crystal & symmetry & functional & ΔE_f^RPA [eV/atom] & RPA cohesive energy [eV/atom] \\
\hline
ScFeP & Pnma & the RPA on formation and cohesion (on r2SCAN's orbitals) & -1.03 & 4.86 \\
AgCuAl2S4 & I-4 & the RPA on formation and cohesion (on r2SCAN's orbitals) & -0.99 & 3.91 \\